Calculations on MgTa2O6 (space group Pmn21) with r2SCAN + SOC yield a SOC-induced valence-band spin splitting of 6 meV, a conduction-band spin splitting of 28 meV and a conduction band spin splitting parameter αc of 0.30 eV Å.
With r2SCAN + SOC, we obtain for Rb2MgZnP2 (space group Ibam) a SOC-induced valence-band spin splitting of 0.00 meV, a spin-splitting parameter α of the valence band of 0.00 eV Å, a conduction-band spin splitting of 0.00 meV and a conduction band spin splitting parameter αc of 0.00 eV Å.
With r2SCAN + SOC, we obtain for Be1 O6 Pb1 Si2 (space group C2/c) a SOC-induced valence-band spin splitting of 0.00 meV, a spin-splitting parameter α of the valence band of 0.00 eV Å, a conduction-band spin splitting of 0.00 meV and a conduction band spin splitting parameter αc of 0.00 eV Å.
Calculations on Hg2 Mo5 O16 (space group P2/c) with r2SCAN + SOC yield a SOC-induced valence-band spin splitting of 0.00 meV, a spin-splitting parameter α of the valence band of 0.00 eV Å, a conduction-band spin splitting of 0.00 meV and a conduction band spin splitting parameter αc of 0.00 eV Å.